Formula	Symmetry	Case	Functional	Remark	Effective (Arrhenius) formation energy at 300 °C (stoichiometric crystal) [eV]	Effective (Arrhenius) formation energy at 300 °C (0.2 at.% excess Al) [eV]	Effective (Arrhenius) formation energy at 300 °C (0.2 at.% excess Hf) [eV]
HfAl	Cmcm	vacant Al site (VAl)	PBEsol + dilute-defect thermodynamics	the same calculation in r2SCAN missed its lab check on diffusion in compounds	2.23	2.81	1.64